Computed values

With DD-r2SCANH, we obtain for neutral arsenic on the gallium site (AsGa) (site 3 of 4) in As₅Ga₄In₂P [P3m1] (36-atom simulation cell) a calculated gap between the highest occupied and lowest unoccupied levels of 0.458 eV, a M_tot per cell of 0.000 Bohr magnetons and a maximum site-projected spin moment of 0.000 Bohr magnetons.